First-principles data

DFT-PBEsol run on BaMoF6, (11-20) surface slab, ca. 11 Å thick, in the ordered crystal's own setting, outermost F sites occupied by H finished: distance between the outermost atomic planes = 10.19 Å, substituent–host NN distance in the slab = 1.748 Å
PBEsol+DMFT run on orthorhombic TaAl2 (Pnma), Mn-for-Ta substitution (Mn_Ta), 1 out of 8 finished: maximum long-time d-shell magnetic moment in the paramagnetic phase = 2.733 μB, largest unscreened (instantaneous) d-shell local moment = 3.051 μB
DFT-PBEsol run on Sc5Co4Sn (P4/mmm), (110) surface, 8.7 Å film (remark: doubtful) finished: net spin moment = 0.0 μ_B/atom
BEEF-vdW run on K3InBr4 (I4/mmm) finished: calculated direct band gap = 2.718 eV